First-principles data

Sr3Ir [Cmcm] | r²SCAN+rVV10 | ε2^inter(0.5 eV) 32 | ε2^inter(0.75 eV) 23 | ε2^inter(1 eV) 21 | ε2^inter(1.25 eV) 17 | ε2^inter(1.5 eV) 15 | ε2^inter(2 eV) 12
InCu8Mg3 [P3m1, no. 156] | r2SCAN meta-GGA | volume-normalised absorption cross-section of a small spherical particle in water over 400–700 nm 19 μm²/μm³ | volume-normalised absorption cross-section of a small spherical particle in water over 700–1350 nm 2.2 μm²/μm³
IrNiFe4Si2 [P-4m2, no. 115] | r2SCAN meta-GGA | absolute value of the spin moment μS at the Ni site (SOC included) 0.56 μ_B | absolute value of the spin moment μS at the Ir site (SOC included) 0.35 μ_B | total spin mag. moment incl. SO coupling 10.72 μB per formula unit
ordered Sr0.5Ca0.5CuSi [P-3m1, no. 164] | r2SCAN meta-GGA | real dielectric function ε1(633 nm) -7.4 | optical dielectric constant (imaginary part, 633 nm) 9.6